First-principles data

Task: estimate the PBEsol + a Boltzmann size-effect model result for hexagonal AlLuPd (space group P-62m, No. 189) ((10-10) single crystal, transport along [0001], fully diffuse surface scattering (p = 0)) (remark: not checked against measurements; its bulk resistivity comes from a calculation that missed its lab check; the lattice has imaginary phonons at 295 K in one or more functionals).
Answer: resistivity of a 5 nm wide square wire at 295 K 22.3 uOhm cm, resistivity of a 10 nm wide square wire at 295 K 19.5 uOhm cm and resistivity of a 20 nm wide square wire at 295 K 18.1 uOhm cm

Task: estimate the r²SCAN + a Boltzmann size-effect model result for B2 MgAg (space group Pm-3m) ((110) top surface, current in that plane and perpendicular to [001], single crystal with fully diffuse surfaces) (remark: not checked against measurements; its bulk resistivity comes from a calculation that missed its lab check).
Answer: resistivity of a 5 nm wide square wire at 295 K 25.3 uOhm cm, resistivity of a 10 nm wide square wire at 295 K 14.3 uOhm cm and resistivity of a 20 nm wide square wire at 295 K 8.73 uOhm cm

Q: What does r²SCAN + a Boltzmann size-effect model give for orthorhombic LaPt (space group Cmcm, No. 63) (no grain boundaries, completely diffuse surface scattering, orientation average) (remark: not checked against measurements; its bulk resistivity comes from a calculation that missed its lab check)?
A: The resistivity of a 5 nm wide square wire at 295 K is 43.3 uOhm cm, the resistivity of a 10 nm wide square wire at 295 K is 31.0 uOhm cm, the resistivity of a 20 nm wide square wire at 295 K is 24.9 uOhm cm and the resistivity of a 50 nm wide square wire at 295 K is 21.5 uOhm cm.

Q: What does RPBE + a Boltzmann size-effect model give for L12 Cu3Pd (space group Pm-3m, No. 221) (no grain boundaries, completely diffuse surface scattering, orientation average) (remark: not checked against measurements; its bulk resistivity comes from a calculation that missed its lab check)?
A: The resistivity of a 5 nm wide square wire at 295 K is 20.5 uOhm cm, the resistivity of a 10 nm wide square wire at 295 K is 12.0 uOhm cm, the resistivity of a 20 nm wide square wire at 295 K is 7.61 uOhm cm and the resistivity of a 50 nm wide square wire at 295 K is 4.93 uOhm cm.

Task: estimate the PBEsol + a Boltzmann size-effect model result for LaCu2 (space group P6/mmm) (averaged over orientations, single crystal with fully diffuse surfaces) (remark: not checked against measurements; its bulk resistivity comes from a calculation that missed its lab check).
Answer: resistivity of a 5 nm wide square wire at 295 K 41.8 uOhm cm, resistivity of a 10 nm wide square wire at 295 K 29.8 uOhm cm, resistivity of a 20 nm wide square wire at 295 K 23.9 uOhm cm and resistivity of a 50 nm wide square wire at 295 K 20.6 uOhm cm

Task: estimate the r²SCAN + a Boltzmann size-effect model result for tetragonal Be2Ta3 (space group P4/mbm, No. 127) ((100) single crystal, transport along [001], fully diffuse surface scattering (p = 0)) (remark: not checked against measurements; its bulk resistivity comes from a calculation that missed its lab check; the phonons aren't converged).
Answer: resistivity of a 5 nm wide square wire at 295 K 31.2 uOhm cm, resistivity of a 10 nm wide square wire at 295 K 26.2 uOhm cm and resistivity of a 20 nm wide square wire at 295 K 23.7 uOhm cm

Task: estimate the r²SCAN + a Boltzmann size-effect model result for cubic LiPt7 (space group Fm-3m, No. 225) (no grain boundaries, completely diffuse surface scattering, orientation average) (remark: not checked against measurements; its bulk resistivity comes from a calculation that missed its lab check).
Answer: resistivity of a 5 nm wide square wire at 295 K 22.4 uOhm cm, resistivity of a 10 nm wide square wire at 295 K 16.6 uOhm cm, resistivity of a 20 nm wide square wire at 295 K 13.7 uOhm cm and resistivity of a 50 nm wide square wire at 295 K 12.1 uOhm cm

Q: What does r²SCAN + a Boltzmann size-effect model give for MoPt2-type Ni2V ((011) single crystal, transport along [100], fully diffuse surface scattering (p = 0)) (remark: not checked against measurements; its bulk resistivity comes from a calculation that missed its lab check)?
A: The resistivity of a 5 nm wide square wire at 295 K is 15.8 uOhm cm, the resistivity of a 10 nm wide square wire at 295 K is 12.4 uOhm cm and the resistivity of a 20 nm wide square wire at 295 K is 10.7 uOhm cm.